DFT results

| Compound | Case | Functional | Remark | Log10 of the uptake rate on H-terminated Ge over that on SiOCH (250 °C) | Log10 of the uptake rate on H-terminated Ge over that on SiOCH (350 °C) |
|---|---|---|---|---|---|
| Ge(100)-(2×1), with one H on each dimer atom versus methylated amorphous SiO2 (a model of SiOCH), with 2.8 Si-CH3 and 1.4 OH per nm² | initial uptake of bis(ethylcyclopentadienyl)ruthenium with no inhibitor, precursor at 10 Pa | transition-state theory on optB88-vdW//r2SCAN+rVV10 (no better than guessing on published processes) | r2SCAN+rVV10 missed its lab check on sticking probabilities; first steps on ideal surfaces, not a film's selectivity; one patch of a glass that a learned potential made; the slab may have a lower form; this approach missed its lab check on selectivity; uptake on SiOCH may be too high | 0.8 | 0.8 |